{"compound": "Pb2TeI2", "space_group": "R-3m", "method": "HSE06+D3", "energy of formation [eV per atom]": -0.57}
{"compound": "Rb2Pt3Se4", "space_group": "Fmmm", "system": "temperature: 300", "method": "r2SCAN+rVV10", "share of the heat-carrying phonons' scattering that is by four-phonon collisions at 300 K by the Boltzmann equation in r2SCAN [%]": 17, "free path beyond which half of the heat is carried at 300 K by the Boltzmann equation in r2SCAN [nm]": 16.1}
{"compound": "Na5TaO5", "space_group": "C2/c", "method": "DFT-r2SCAN", "hole mass in the heaviest direction [mₑ]": 36.63, "holes' distance to the next band at their edge [eV]": 0.11, "electrons' least distance to the next band, among the states near their edge [eV]": 0.89, "holes' least distance to the next band, among the states near their edge [eV]": 0.00, "distance from the electrons' edge to the other spin's [eV]": 0.00, "distance from the holes' edge to the other spin's [eV]": 0.00}
{"compound": "KIO3", "space_group": "Cm", "method": "r2SCAN+rVV10", "net moment [μB per atom]": 0.00}
{"compound": "NaYF4", "space_group": "P3", "method": "r2SCAN+rVV10", "static permittivity": 8.5}
{"compound": "Ta6Cu4Ga3", "space_group": "P212121", "method": "DFT-r2SCAN", "net moment [μB per atom]": 0.00}
{"compound": "Hf3W2ReGe3", "space_group": "Amm2", "method": "DFT-r2SCAN", "net moment [μB per atom]": 0.00}
{"compound": "Bi2GeTe4", "space_group": "R-3m", "method": "optB86b-vdW", "density [g/cm³]": 7.33, "energy above competing phases [meV/atom]": 5, "observed": "density = 7.54 g/cm³ (hexagonal)"}
{"compound": "KSbBr4", "space_group": "Pnna", "system": "gap: HSE06, wavelength: 589, thickness: 500", "method": "r2SCAN with spin-orbit coupling, by independent particles and with the shift to HSE06's gap, at 589 nm", "refractive index at 589 nm, if that lies below the direct gap with spin-orbit coupling": 2.22, "birefringence at 589 nm, if that lies below the direct gap with spin-orbit coupling": 0.113}
{"compound": "YTiB4", "space_group": "P6/mmm", "method": "DFT-r2SCAN", "plasma energy in r2SCAN [eV]": 5.37, "resistivity at 300 K of a square wire 8 nm wide in r2SCAN [μΩ cm]": 18.1, "phonon-limited resistivity at 77 K by Ziman's formula in r2SCAN [μΩ cm]": 0.40, "rise of the phonon-limited resistivity with temperature at 300 K [% per K]": 0.51, "Drude lifetime of the electrons at 300 K in r2SCAN [fs]": 20.8, "ratio of the highest to the lowest resistivity by direction in r2SCAN": 1.53}
{"compound": "Sc2ZrNbN4", "space_group": "P4/mmm", "method": "DFT-r2SCAN", "energy of formation [eV per atom]": -1.90}
{"compound": "PdPtTe2", "space_group": "R3m", "method": "DFT-PBEsol", "resistivity at 300 K [μΩ cm]": 15.1}
{"compound": "hexagonal HfB2", "method": "DFT-r2SCAN", "share of sunlight that a flat surface absorbs [%]": 45, "plasmonic quality −ε1/ε2 at 633 nm": 0.00, "reflectance at 633 nm [%]": 53, "contrast of the reflectance between polarisations at 633 nm [points]": 0, "ratio of the second-greatest to the greatest of the three principal plasma energies": 1}
{"compound": "ReBeGa2", "space_group": "I4/mmm", "method": "DFT-r2SCAN", "density [g/cm³]": 10.66, "energy above competing phases [meV/atom]": 274, "cohesive energy [eV/atom]": 4.22, "states at Fermi level [per eV per atom]": 0.24}
{"compound": "K4OBr2", "space_group": "I4/mmm", "method": "PET-MAD, quasi-harmonic to first order, on a structure that the potential relaxed and DFT didn't", "mean linear thermal expansion at 300 K by a learned potential [10⁻⁶/K]": 32.6, "mean Grüneisen parameter at 300 K by a learned potential": 1.26, "thermal pressure coefficient at 300 K by a learned potential [MPa/K]": 1.59, "thermal expansion along a at 300 K by a learned potential [10⁻⁶/K]": 34.7, "thermal expansion along b at 300 K by a learned potential [10⁻⁶/K]": 34.7, "thermal expansion along c at 300 K by a learned potential [10⁻⁶/K]": 28.3}
{"compound": "TiSnOF4", "space_group": "P4", "method": "r2SCAN with independent particles and HSE06's gap, at 589 nm", "birefringence at 589 nm, if that lies below the direct gap": 0.225, "refractive index at 589 nm, if that lies below the direct gap": 1.80}